| compound | space group | theory | calculated least direct gap by G0W0 with spin-orbit coupling [eV] | calculated excess of the least direct gap over the band gap by G0W0 with spin-orbit coupling [eV] |
|---|---|---|---|---|
| Nb2Ba2O7 | P-1, no. 2 | G0W0 from r2SCAN (with r2SCAN's spin-orbit coupling added) | 6.97 | 0.04 |
| double perovskite ScBa2SbO6 | - | G0W0 from r2SCAN (with r2SCAN's spin-orbit coupling added) | 6.07 | 0.00 |